First-principles data

beta-Ga2O3, Ni atom occupying a Ga lattice site (Ni_Ga), 4i site at (0.34, 0, 0.19) by HSE06 -> luminescence band width at room temperature for capture of an electron by the defect with charge 0 0.72 eV
AgIn0.367Ga0.633O2 (space group R-3m, No. 166), statistically disordered mixed crystal by r2SCAN -> cell volume per atom 13 A^3/atom
BaLa2ZnO5 (space group I4/mcm, No. 140), Ba vacancy (V_Ba) by r2SCAN with HSE06 band edges (remark: further charges may be stable) -> E_ZPL (electron capture, initial charge -1) 4.03 eV, lattice relaxation energy for electron capture by the -1 charge state 1.02 eV, avg. phonon energy (e⁻ capture at q = -1) 39 meV, lower bound on the HR factor for electron capture at charge -1 26.4, classical energy barrier to non-radiative electron capture by the defect in charge state -1 2.23 eV, emission maximum assuming radiative electron capture by a center of charge -1 3.01 eV
YFe0.75Ti0.25O3 (space group Pnma, No. 62), statistically disordered mixed crystal by r2SCAN+U -> ΔH_mix -28.7 meV/atom, ΔH_mix/[x(1 − x)] -0.764 eV per shared site, net magnetic spin moment μ_spin 0.00 μ_B/atom, ρ 5.55 g/cm^3, relative volume deviation from Vegard's law 0.4 %